DFT results

The (100) surface of NbSiSb in P4/nmm (9.1 Å film) was studied in TASK, where its WF equals 3.99 eV.
Within r²SCAN+D3(BJ)-ATM+SOC, InAgAu2Y3Mg2(110) in Amm2 (7.7 Å film) is found to have a near-Fermi-level density of states (DOS, window half-width ≈ 0.2 eV) of 0.699 states/eV per atom.
Within r²SCAN+D3(BJ), the Ti_Zr defect in Zr2Br5Cl in Amm2 (1 in 8) is found to have a total spin moment per cell of 1.947 μB and a maximum spin magnetic moment on a single atom of 1.295 μB.
The neutral V_Mg defect (site 2 of 2) in ZnMgSe2 in Cm (under +0.8% of biaxial strain in the (10-10) plane ({211} on the underlying cubic axes), 32-atom cell) was studied in DFT (PBEsol), where its computed largest Eg near the Fermi energy equals 1.488 eV and its computed gap between the highest occupied and lowest unoccupied levels equals 0.000 eV.
Al3Ag8(100) in C2/m (8.8 Å film) was studied in MS1, where its specific surface energy equals 1.19 J/m².
Ga7Fe5Zr in C2 was studied in rMS-RPBEl, where its near-Fermi-level density of states (DOS, window half-width ≈ 0.4 eV) equals 0.502 states/eV per atom, its degree of spin polarisation around EF equals -17.10 % and its maximum spin magnetic moment on a single atom equals 2.477 μB.
Within DFT (PBEsol), CdZnAg2Sc4 in C2/m is found to have a V/N of 19.5 Å³ per atom.
Al5ZrSc2(100) in I4/mmm (8.2 Å film) was studied in DFT (r2SCAN), where its WF equals 3.85 eV.
Mg3La3Au2In in P-62m was studied in r²SCAN+SOC, where its computed bandgap equals 0.00 eV.
Within r²SCAN+D3(BJ), Y3PSe2(11-20) in P-3m1 (8.0 Å film) is found to have a computed bandgap of 0.00 eV.
Within PBEsol+D3(BJ), the P_Se defect in In2SeS in P-6m2 (25% P) (remark: doubtful) is found to have a total spin moment per cell of 0.013 μB and a maximum spin magnetic moment on a single atom of 0.010 μB.
The neutral V_Ge defect (next to 3 Pd) in CuPdLa2Ge2 in P-6m2 (24-atom cell) was studied in HSE12 (remark: doubtful: the cell's symmetry or starting geometry may have kept it from a lower structure), where its near-Fermi-level density of states (DOS, window half-width ≈ 0.4 eV) equals 0.289 states/eV per atom.